{"formula": "pristine Ru(0001)", "case": "reaction Et2S → C4H9S* + H* (by C-H scission; Et2S = diethyl sulfide), supercell area of 1.01 nm²", "xc": "rev-vdW-DF2//r²SCAN+rVV10", "remark": "not checked against measurements", "energy of the adsorbed products relative to the separated reactants, with surface annealing [eV]": -2.41}
{"formula": "the reaction NH3* + O* → NH2* + OH* on Mo(110)", "xc": "optB88-vdW//rev-vdW-DF2", "remark": "not checked against measurements", "energy of reaction with all species adsorbed separately [eV]": 0.30}
{"formula": "SiO2 (amorphous)", "case": "reaction Si-O + CH3OH → Si-OCH3 + H-O of one molecule with one Si-O bond, for cleavage of one 1.64 Å bond selected for a low transition-state energy, where the attacked Si has 4 O neighbors and the departing O has 2 Si neighbors, with an Si–O–Si angle of 128°", "xc": "PBE0-D3(BJ) on r²SCAN+rVV10 geometries", "remark": "the same calculation in r2SCAN+rVV10 missed its lab check on reaction energies; a learned potential made the glass", "energy of reaction from the separated gas molecule and glass, negative when energetically favored [eV]": -0.70}
{"formula": "the reaction RhF2* → RhF* + F* on Rh(111)", "xc": "r²SCAN+rVV10//rev-vdW-DF2", "remark": "this method puts whole depositions too far uphill; the slab's lower magnetic state isn't used", "energy of reaction with all species adsorbed separately [eV]": 0.34}
{"formula": "the reaction Ir(CH2CHCHCH2)(Cp)* → Ir(cyclo[CCHCHCHCH])(CH2CHCHCH2)* + H* on Ir(111)", "xc": "optB88-vdW//rev-vdW-DF2", "remark": "this method puts whole depositions too far uphill", "energy of reaction with all species adsorbed separately [eV]": -2.90}
{"formula": "clean TiN(100)", "case": "reaction SiMe3(NEt2) → C7H18NSi* + H* (by C-H scission, on the surface's metal atoms; SiMe3(NEt2) = (diethylamino)trimethylsilane), supercell area of 1.16 nm²", "xc": "optB88-vdW//r²SCAN+rVV10", "remark": "not checked against measurements", "energy of the adsorbed products relative to the separated reactants, with surface annealing [eV]": -0.14}